Si(100)-(2×1), with one H on each dimer atom, adsorbed product of the step Si-H* + SiH2I2 → Si-SiH2I* + HI, coverage 0.85 per nm² | r2SCAN on r2SCAN+rVV10 geometries (remark: the product may have lower forms) | adsorbate-induced vacuum level shift relative to the adsorbate-free surface: 0.12 eV
dried amorphous SiO2, with strained, exposed Si and 1.4 free OH per nm², intact adsorbed acetylacetone (enol), coverage 0.69 per nm² | r2SCAN on r2SCAN+rVV10 geometries (remark: one small patch, and a learned potential made the glass; the surface is metastable, as it has a lower form; at best metastable, as a reacted form is lower) | adsorbate-induced vacuum level shift relative to the adsorbate-free surface: -0.73 eV
hydroxylated monoclinic HfO2(-111), with 2.3 terminal OH and 2.3 bridging OH per nm², intact adsorbed AlMe3, coverage 0.76 per nm² | r2SCAN on r2SCAN+rVV10 geometries | adsorbate-induced vacuum level shift relative to the adsorbate-free surface: 0.16 eV
bare β-Si3N4 (0001) surface, intact adsorbed HNMe2, 0.67 nm⁻² coverage | r2SCAN on r2SCAN+rVV10 geometries (remark: the surface is metastable, as it has a lower form) | adsorbate-induced vacuum level shift relative to the adsorbate-free surface: -0.83 eV